First-principles data

| Crystal | System | Method | Remark | Energy relative to the bulk cubic (fluorite, Fm-3m) phase and free H2O at 0 K [meV per cation] |
|---|---|---|---|---|
| a free-standing (100) film of 6 cation layers cut from cubic (fluorite, Fm-3m) CeO2 | with 2 H2O taken up on each face per 29 Å² cell | r2SCAN on r2SCAN+rVV10 geometries | not checked against measurements | -13.9 |